Computed values

r2SCAN gives MgRh3SiB (P-62m, no. 189) an energy of formation of -0.71 eV/atom.
r2SCAN, of the electrons alone, at long wavelengths predicts that Na3LuF6 (Cm, no. 8) has a birefringence of 0.022 and a refractive index of 1.427.
Boltzmann equation in PET-MAD, on a structure that the potential relaxed and DFT didn't gives Pt2O3F2 (C2/m, no. 12) (temperature: 300) a share of the lattice thermal conductivity that is tunnelling between modes at 300 K by the Boltzmann equation in a learned potential of 0.0 %, a share of the heat-carrying phonons' scattering that is by four-phonon collisions at 300 K by the Boltzmann equation in a learned potential of 9 % and a free path beyond which half of the heat is carried at 300 K by the Boltzmann equation in a learned potential of 64.6 nm.
Boltzmann equation in PET-MAD, on a structure that the potential relaxed and DFT didn't predicts that CaRh2O4 (Fd-3m, no. 227) (temperature: 300) has a mean lattice thermal conductivity at 300 K by the Boltzmann equation in a learned potential of 18.02 W/(m K), a lattice thermal conductivity in its best direction at 300 K by the Boltzmann equation in a learned potential of 18.02 W/(m K), a lattice thermal conductivity in its worst direction at 300 K by the Boltzmann equation in a learned potential of 18.02 W/(m K), a ratio of the best direction's lattice thermal conductivity to the worst's at 300 K by the Boltzmann equation in a learned potential of 1.00, a mean lattice thermal conductivity with one isotope of each element at 300 K by the Boltzmann equation in a learned potential of 18.14 W/(m K) and a mean width of the phonons, as a share of their frequency, at 300 K by the Boltzmann equation in a learned potential of 0.7 %.
HSE06 gives perovskite HgTiO3 (R-3c, no. 167) a theoretical band gap of 2.82 eV.
PBEsol gives CaGaSi (P-6m2, no. 187) a volume of 20.8 Å³/atom.
r2SCAN+rVV10 gives RbNaSiO3 (P21, no. 4) a volume of 14.4 Å³/atom.
r2SCAN predicts that Sc4NiPt3 (Im-3m, no. 229) has an energy of formation of -1.10 eV/atom.